Simulation summary

When CaSnMoO6 (space group P312) is calculated with r²SCAN, the enthalpy of formation is -2.33 eV per atom. When orthorhombic ordered Ga₀.₅Al₀.₅P (space group No. 26) is calculated with GGA-PBEsol, the enthalpy of formation is -0.48 eV per atom. When orthorhombic MoP (space group No. 62) is calculated with GGA-PBE, the enthalpy of formation is -0.59 eV per atom. We ran SevenNet-0 (machine-learned potential) on orthorhombic TaSnW₂S₈ (space group No. 25) (remark: doubtful: it includes the strain energy of another functional's geometry) and found that its enthalpy of formation is -0.67 eV per atom.